Calculated properties

transition-state theory on rev-vdW-DF2//r²SCAN+rVV10 run on clean W(110), reaction HfI4 → HfI3* + I* at a full inhibitor layer of bis(dimethylamino)dimethylsilane (bound by SiMe2(NMe2)2 → SiC4H12N* + C2H6N*; 1.3 per nm²), less one molecule per cell,, surface cell area 1.48 nm², p = 10 Pa (remark: not checked against measurements; the product can fall back, so it assumes a further step that takes 1 s; with estimated vibrations) finished: log10 of the net rate per site in s⁻¹, ignoring competing reactions (150 °C) = 3.7, log10 of the net rate per site in s⁻¹, ignoring competing reactions (250 °C) = 3.3, log10 of the net rate per site in s⁻¹, ignoring competing reactions (350 °C) = 3.0
r²SCAN+rVV10//rev-vdW-DF2 run on the reaction HCOOH* → COOH* + H* on Rh(111) (remark: not checked against measurements; the slab's lower magnetic state isn't used) finished: reaction energy (each species adsorbed separately) = -0.75 eV
PBEsol run on trimolybdenum silicide (Mo3Si) (Pm-3n, no. 223), exchange of a host Mo atom with a neighboring Mo vacancy, 2.99 Å hop along (0.5, 0.25, -0.25) in fractional coordinates (remark: not checked against measurements) finished: energy barrier = 3.20 eV
r²SCAN ΔSCF on r²SCAN+rVV10 geometries run on bare GaN(10-10) surface, surface Ga atom (bonded to 3 N, and to O of the adsorbate; 0.1 Å below the adsorbate-free surface's top heavy atom) beside reacted MoO2Cl2 (split into ClMoO2 (on Ga and N) and Cl (on Ga)), adsorbate coverage of 1.01 per nm² (remark: its lab check passed, but had no case like this; other products may be lower) finished: core-level Ga 2p3/2 binding-energy shift (relative to the substrate's own line) = 0.25 eV, initial-state part of the Ga 2p3/2 shift (relative to the substrate's own line) = 0.06 eV, final-state (screening) part of the Ga 2p3/2 shift (relative to the substrate's own line) = 0.19 eV
RPBE ΔSCF on r²SCAN+rVV10 geometries run on distorted cubic TaN(100) without adsorbates, F atom (bonded to Ta of the surface; F-surface Ta 1.88 Å) of reacted NF3 (split into N (on Ta) and 3 × F (on Ta)), adsorbate coverage of 0.65 per nm² (remark: not checked against measurements; the thin slab distorts; the surface is metastable, as it has a lower form; the slab is probably too thin, so it may be 0.4 eV off; other products may be lower) finished: core-level F 1s binding-energy shift (relative to F bonded to N in gaseous NF3, after adding the adsorbate-free surface's work function) = -6.14 eV
LC-ωPBE-D3(BJ)/SMD//B3LYP-D4 run on aqueous-phase attack of the OH⁻ ion that cleaves the Si–N bond of Si(NHSiH3)3-NH2 (a cluster representing silicon nitride), microsolvated by 3 extra waters, 1 mol/L etchant, associative route (remark: this method missed its lab check; ωB97M-V's Si-N barriers are far below those from measured etch rates) finished: Gibbs energy barrier at 25 °C (largest rise from the reactants or any minimum reached first) = 60.0 kJ/mol, log10 of the Eyring rate per bond in s⁻¹ (25 °C, 1 mol/L of etchant) = 2.3
LAK run on Ga (Cmce), r2SCAN structure, axes a < c < b finished: product ρλ of resistivity and mean free path (constant mean free path, along a) = 11.5 ×10⁻¹⁶ Ω m², product ρλ of resistivity and mean free path (constant mean free path, along b) = 78.7 ×10⁻¹⁶ Ω m², product ρλ of resistivity and mean free path (constant mean free path, along c) = 26.2 ×10⁻¹⁶ Ω m², product ρλ of resistivity and mean free path (constant mean free path, from the conductivity's mean over directions) = 21.8 ×10⁻¹⁶ Ω m²
HSE06 run on H on O's site in a stack of amorphous HfO2 between TaN(001) electrodes with 4.8 more O per nm², d = 1.9 Å from the electrode's outermost plane, interface 1, 2 Hf + 1 Ta coordination, 8.0×10¹³ cm^-2 (remark: one site in one model; the defect moves or rebonds away from this site) finished: number of Bader electrons that the electrode gains from the defect = 0.66, Bader charge of the H atom = -0.53 e
PBE0-D3(BJ) run on gaseous GePh4 finished: Ge-C distance (centre to ligand) = 1.944 Å, intrinsic atomic orbital charge on the central Ge = 0.92 e, Bader charge on the central Ge = 1.63 e
HSE06 on r²SCAN geometries run on a-InGaZnO4 (cooling rate 3 K/ps), O atom (bonded to 3 In and 1 Ga; 2.75 Å from the defect) at an O vacancy (charge +2; the missing O was bonded to 3 Ga; nearest metals Ga at 1.7 Å, Ga at 2.1 Å, Ga at 2.7 Å, Ga at 2.7 Å and In at 3.3 Å) (remark: such values missed their lab check; a learned potential made the glass; includes a lasting rearrangement of the glass) finished: quadrupole coupling C_Q of ¹⁷O = 3.00 MHz
r²SCAN+rVV10 run on β-Si3N4(0001) with 6.0 NH2 and 6.0 NH per nm², reaction N-H* + N-SiH(NMe2)2* → (N)2SiH(NMe2)* + HNMe2 (later ligand exchange; following N-H* + SiH(NMe2)3 → N-SiH(NMe2)2* + HNMe2; the grafted Si is bonded to one NH of the surface), 1.50 nm² cell (remark: may be largely strain) finished: zero-point correction to the reaction energy (to the separated products) = -0.04 eV
PBEsol ΔSCF on r²SCAN+rVV10 geometries run on am-SiO2 with a surface OH concentration of 4.1 per nm², Si atom (bonded to 2 F, and to O of the surface) of intact adsorbed SiF2, adsorbate coverage of 0.69 per nm² (remark: its lab check passed, but had no case like this; one small patch, and a learned potential made the glass; the surface is metastable, as it has a lower form; at best metastable, as a reacted form is lower) finished: core-level Si 2p3/2 binding energy (from the vacuum level of the adsorbate-free surface, calibrated to one measured line) = 107.91 eV, core-level Si 2p3/2 binding-energy shift (relative to the substrate's own line) = -0.68 eV
rev-vdW-DF2//r²SCAN+rVV10 run on H-covered Si(001)-2×1, with its top layer of Ge, reaction H* + H* → H2(g) (recombinative desorption) at the two atoms of one dimer (Ge-H and Ge-H), periodic surface cell, 2.36 nm² (remark: r2SCAN+rVV10 missed its lab check on barriers) finished: activation barrier = 2.05 eV, reverse barrier (from the adsorbed products) = 0.96 eV
CCSD(T)//PBE0-D3(BJ) run on gas-phase reaction As(OEt)3 + HF → AsF(OEt)2 + EtOH (remark: not checked against measurements) finished: reaction enthalpy at 298 K = -19.8 kJ/mol
LAK on r²SCAN geometries run on amorphous InGaZnO_x (In/Ga/Zn molar ratio 1/3/2), O atom (bonded to 2 Ga and 1 Zn; 2.50 Å from the defect) at an O vacancy holding one H (charge -1; as H on metal; the missing O was bonded to 2 In, 1 Ga and 1 Zn; nearest metals In at 2.0 Å, In at 2.2 Å, Ga at 2.2 Å, Zn at 2.3 Å and Ga at 3.5 Å) (remark: such values missed their lab check; a learned potential made the glass; metals trap two of the electrons, and in HSE06 such forms are almost never as stable as charge +1; the sign means little, as η is near 1) finished: quadrupole coupling C_Q of ¹⁷O = 2.97 MHz
RPBE on r²SCAN geometries run on molybdenum (Mo) (Im-3m, no. 229), vacancy-mediated migration of Hf, on the Mo sublattice, in a pair with one Mo vacancy (remark: not checked against measurements) finished: migration barrier (in all three dimensions) = 1.27 eV, top of the highest hop in which the guest moves (above the lowest guest-vacancy pair) = 0.85 eV, solute-vacancy binding energy (positive if they attract) = 0.10 eV
scalar-relativistic Hartree-Fock run on rubidium–lanthanum neutral-atom pair in isolation, lowest-energy state found, zero impact parameter, as a function of c.m. collision energy (remark: not checked against measurements) finished: distance of closest approach (at 1000 eV) = 0.702 Å, distance of closest approach (at 3000 eV) = 0.4964 Å
r²SCAN+rVV10 run on Sb/1H-WSe2 free-standing monolayer with one Se2 double vacancy, both Se atoms of a column removed (one Sb atom) (remark: not checked against measurements) finished: barrier to pass through the sheet from where it lands = 2.57 eV
HSE06 on r²SCAN geometries run on amorphous InGaZnO_x (In/Ga/Zn molar ratio 2/1/1), O atom (bonded to 1 In, 1 Ga and 1 Zn; 2.99 Å from the defect) at an O vacancy holding one H (charge +1; as H on metal; the missing O was bonded to 1 In, 1 Ga and 1 Zn; nearest metals Zn at 1.7 Å, In at 2.1 Å, Ga at 2.5 Å, Ga at 3.0 Å and Zn at 3.6 Å) (remark: such values missed their lab check; a learned potential made the glass; includes a lasting rearrangement of the glass) finished: quadrupole coupling C_Q of ¹⁷O = 4.23 MHz
HSE06 on r²SCAN+rVV10 geometries run on antipolar Pbca phase of HfO2 with 75% Zr substitution on the cation sublattice, unstressed, disorder represented by a single Zr24Hf8O64 quasirandom cell (remark: not checked against measurements) finished: energy relative to the polar Pca21 phase = -9.0 meV per formula unit
LAK on r²SCAN geometries run on amorphous InGaZnO_x (In/Ga/Zn molar ratio 4/1/1), In atom (bonded to 5 O; to 6 O without the defect; 4.00 Å from the defect) at an O vacancy (charge +2; the missing O was bonded to 2 In and 1 Ga; nearest metals In at 2.1 Å, In at 2.2 Å, Ga at 2.2 Å, In at 3.2 Å and In at 3.9 Å) (remark: such values missed their lab check, which had only other elements; a learned potential made the glass) finished: quadrupole coupling C_Q of ¹¹⁵In = 151 MHz
HSE06 ΔSCF on r²SCAN+rVV10 geometries run on bare alpha-Al2O3 (0001), surface Al atom (bonded to 3 O, and to O of the adsorbate; 0.5 Å above the adsorbate-free surface's top heavy atom) beside intact adsorbed hexafluoroacetylacetone (enol), adsorbate coverage of 0.73 per nm² (remark: its lab check passed, but had no case like this; its calibration, in a metal, may not carry over; at best metastable, as a reacted form is lower; a bond of the surface opens) finished: core-level Al 2p3/2 binding energy (from the vacuum level of the adsorbate-free surface, calibrated to one measured line) = 78.96 eV
HSE06 on r²SCAN+rVV10 geometries run on paired Mg_Ga and O_N substituents at the 180° DW on (21-30) in wz-GaN, IDB* wall with one kink per 2.5 unit cells, moving by kink propagation, q = 0, defect sites (0.333, 0.667, 0) and (-0.333, 0.333, 0) in the non-polar parent cell, wall area per defect 87 Å² (remark: not checked against measurements) finished: highest overall climb for the wall to pass the defect (easier direction) = 1.407 eV, highest overall climb for the wall to pass the defect (harder direction) = 1.440 eV, barrier for the same area of wall without the defect = 1.137 eV
PBEsol run on CaZnSi (P63/mmc, no. 194), structure optimized with r2SCAN finished: mean Fermi velocity = 4.59 ×10⁵ m/s
ωB97X-D3(BJ) run on the gas-phase ligand exchange IrCl3 + Zn(C2H5)2 → Ir(C2H5)Cl2 + Zn(C2H5)Cl (remark: a species has a lower, rearranged form) finished: reaction entropy at 298 K and 1 bar = -1.1 J/(mol K), zero-point contribution to the reaction enthalpy = 3.2 kJ/mol
HSE06 on r²SCAN+rVV10 geometries run on rock salt Al0.67Sc0.33N with B on 16.7% of the cation sites, stress-free, one quasi-random Al24Sc16B8N48 cell (remark: not checked against measurements) finished: highest filled level relative to the wurtzite phase's (aligned at the anions) = 0.50 eV, lowest empty level relative to the wurtzite phase's (aligned at the anions) = -0.16 eV
one-shot HSE06 on r²SCAN+rVV10 orbitals and geometries run on unsupported 6-cation-layer HfO2 (001) slab cleaved from the antipolar Pbca phase, reference cell for hkl: 10.0 × 5.2 × 5.0 Å, adsorbate loading per face: 2 H2O per 52 Å² (remark: not checked against measurements) finished: energy relative to the bulk monoclinic (P21/c) phase and free H2O at 0 K = 246.4 meV per cation, energy of the crystal that it was cut from relative to the bulk monoclinic (P21/c) phase = 56.9 meV per cation
rev-vdW-DF2 run on MoO(NH3)Cl2 adsorbed on Mo/N-terminated β-Mo2N(001) (remark: some starts fell apart, so it may be short-lived) finished: net Bader charge on the adsorbate = -0.99 e, work function change on adsorption (one adsorbate per 1.08 nm²) = -0.58 eV, highest harmonic wavenumber of the adsorbate = 3473 cm-1
LDA on r²SCAN+rVV10 geometries run on free-standing rutile (P42/mnm) TiO2(100) slab with 10 cation layers, clean slab (remark: not checked against measurements; these methods wrongly put other TiO2 phases below rutile) finished: energy relative to the bulk rutile (P42/mnm) phase = 181.9 meV per cation
PBE0-D3(BJ)//ωB97X-D3(BJ) run on gaseous BiCl, name: bismuth monochloride (remark: not checked against measurements) finished: vertical ionization energy = 8.24 eV, adiabatic ionization energy = 8.21 eV, vertical electron affinity = 1.45 eV, adiabatic electron affinity = 1.64 eV, anion vertical detachment energy = 1.66 eV
r²SCAN-D4//ωB97X-D3(BJ) run on gas-phase dissociative electron attachment e⁻ + Rh(Me-amd)2 → Rh(Me-amd)⁻ + Me-amd, Me-amd: N,N'-dimethylacetamidinato (remark: not checked against measurements; a ground state's spin is unsure) finished: thermochemical threshold energy at 0 K = 3.61 eV
r2SCAN run on cubic aluminum arsenide, H_i, charge -1, atom: As with 4 Al at 2.41 to 2.44 Å, 2.8 Å from the defect finished: Bader charge of As (ground state) = -1.99 e, change in the Bader charge of As (from the perfect crystal) = 0.00 e